Simulation summary

Mg₃Pb₅S₇Se (Cm), chlorine-for-sulfur substitution (site 7 of 7), on 1 of 21 sublattice sites; r²SCAN; cell length a: 6.892 Å; lattice constant b: 3.992 Å; cell parameter along the c axis: 27.54 Å; average distance from the impurity site to the 6 nearest atoms: 3.086 Å; relative change in volume per atom: 0.213 %
β-Cr2N (P-31m); r²SCAN; cell length a: 4.740 Å; cell parameter along the c axis: 4.381 Å [experiment: a = 4.759, c = 4.438 Å (hexagonal close-packed, N superlattice, Cr-rich end of homogeneity range)]
wurtzite GaP (P6₃mc), iron-for-gallium substitution, on 1 of 18 sublattice sites; r²SCAN; cell length a: 3.841 Å; cell parameter along the c axis: 6.330 Å; average distance from the impurity site to the 4 nearest atoms: 2.338 Å; relative change in volume per atom: -0.111 %
Ge4SSe3 (Pm), Ga substituting for Ge (site 3 of 4), 6.25% Ga; r²SCAN+rVV10; cell length a: 4.575 Å; lattice constant b: 3.734 Å; cell parameter along the c axis: 10.71 Å; average distance from the impurity site to the 3 nearest atoms: 2.468 Å; relative change in volume per atom: -0.854 %